YCoSi (P4/nmm); DFT-r2SCAN; unit-cell parameter a: 3.873 Å; c-axis length: 7.011 Å; calculated density: 5.556 g/cm3; mean distance to the closest neighbouring atom: 2.505 Å; minimum nearest-neighbour distance: 2.309 Å
Pt₉Pd₂Sb (P4/mmm), neutral palladium-on-platinum antisite (site 4 of 4), 24-atom supercell, elemental reference states; rev-vdW-DF2 (remark: doubtful: it includes the strain energy of another functional's geometry); formation energy E_f: -0.26 eV
Ta₆V₇ (R3̄m); DFT-HSE06 (remark: doubtful: it includes the strain energy of another functional's geometry); ΔHf: -0.14 eV atom⁻¹
zhangpeishanite (BaFCl), (100) face, 6.5-Å-thick slab; SevenNet-l3i5 (machine-learned potential); surface energy γ: 0.39 J/m2